Computed values

| Formula | Space group | Case | Method | Remark | E_rel (q = +1, from the q = 0 geometry) [eV] | Electron–phonon coupling strength (Huang–Rhys factor) in charge state +1, from the geometry of charge state 0 |
|---|---|---|---|---|---|---|
| monoclinic HfO2 | P21/c | interstitial F, net spin 2 μB at charge +1 and 1 μB at charge 0, in a metastable form at charge 0 | r2SCAN | the same atoms are lower as another defect; one charge would lose its carrier to a band; from an extrapolated curve; such values missed their lab check | 0.93 | 31 |